Computed values

| formula | case | method | remark | maximum possible log10 k∞ at 200 °C, k∞ in s⁻¹ | maximum possible log10 k∞ at 300 °C, k∞ in s⁻¹ | maximum possible log10 k∞ at 400 °C, k∞ in s⁻¹ |
|---|---|---|---|---|---|---|
| gas-phase reaction Mg(CF3)2 → Mg(CF3) + CF3 | - | a collision-limit estimate on ωB97M-V//PBE0-D3(BJ) | not checked against measurements | -12.1 | -6.7 | -3.0 |
| the gas-phase reaction SbH2(NH2) → SbH2 + NH2 | - | a collision-limit estimate on CCSD(T)//PBE0-D3(BJ) | not checked against measurements | -10.1 | -5.3 | -2.0 |
| the gas-phase reaction Ti(NEt2)4 → Ti(NEt2)3 + NEt2 | - | a collision-limit estimate on r2SCAN-D4//PBE0-D3(BJ) | not checked against measurements | -13.5 | -7.6 | -3.4 |
| gas-phase reaction Pt(hfac)2 → Pt(hfac) + hfac | hfac: hexafluoroacetylacetonato | a collision-limit estimate on PBE0-D3(BJ) | not checked against measurements | -29.2 | -20.1 | -13.7 |
| gas-phase reaction Hf(NMe2)4 → Hf(NMe2)3 + NMe2 | - | a collision-limit estimate on CCSD(T)//PBE0-D3(BJ) | not checked against measurements | -24.3 | -16.7 | -11.3 |
| gas-phase reaction HfBr(OMe)3 → Hf(OMe)3 + Br | - | a collision-limit estimate on CCSD(T)//PBE0-D3(BJ) | not checked against measurements | -31.4 | -22.6 | -16.5 |
| gas-phase reaction ZrCl(OiPr)3 → ZrCl(OiPr)2 + OiPr | - | a collision-limit estimate on ωB97M-V//PBE0-D3(BJ) | not checked against measurements | -33.4 | -24.0 | -17.4 |
| gas-phase reaction [BaCl2]2 → 2 BaCl2 | - | a collision-limit estimate on r2SCAN-D4//PBE0-D3(BJ) | not checked against measurements | -5.6 | -1.4 | 1.6 |